First-principles data

Compound	Symmetry	Functional	Mean atomic volume [Å^3/atom]
MnCr₂O₆	Pnnm	r²SCAN	9.3